Compound & Space group & Method & Offset of the lowest direct gap above the band gap computed with DD-r²SCANH [eV] \\
\hline
Na2C2 & I41/amd & DD-r2SCANH & 0.00 \\
Li$_{6}$OF$_{4}$ & #166 & DD-r2SCANH & 0.00 \\